r2SCAN+D3(BJ) gives chloranil (C₆Cl₄O₂) (-1.5% (001) biaxial strain) a direction-averaged hole mass m_h (harmonic mean) of 2.403 m_0.
HSE06+BSE predicts that HfCaN₂O₈ (#147) (at the lattice parameters of SrHfN₂O₈) has a binding energy E_bind of the lowest momentum-direct exciton of 1.181 eV, an E_X (lowest bright state) of 4.689 eV and a refractive index at 589 nm including excitonic effects of 1.916.